DFT results

Calculations on the hydroxylated monoclinic HfO$_2$(001) surface bearing 7.6 bridging OH/nm², after 1.9 OH/nm² were substituted by Br (cell area 1.05 nm²) with r2SCAN+rVV10 (remark: from a provisional projection) yield a post-modification mean ICOHP of surviving back bonds to O at surface Hf bonded to 1 added Br of -5.04 eV.